strontium calcium telluride (SrCa₅Te₆) (C2/m), Bi substituting for Te (site 1 of 2), substituted fraction x = 1/18
functional: DFT-r2SCAN
substitution energy E_sub: 3.0 eV

ruthenium aluminum boride (Ru₄Al₃B₂) (P4/mmm), Ge substituting for Al (next to 2 Al, 4 B and 8 Ru), substituted fraction x = 1/12
functional: r2SCAN+SOC
substitution energy E_sub: 2.5 eV

titanium hafnium niobium carbide (TiHf₅NbC₇) (Cm), B substituting for C (site 2 of 7), substituted fraction x = 1/21
functional: r2SCAN+SOC
remark: doubtful: it includes the strain energy of another functional's geometry
substitution energy E_sub: 1.0 eV

indium gallium aluminum antimonide (InGa₂Al₃Sb₆) (Cm), Ge substituting for Ga (site 2 of 2), substituted fraction x = 1/6
functional: DFT-r2SCAN
remark: doubtful
substitution energy E_sub: 1.1 eV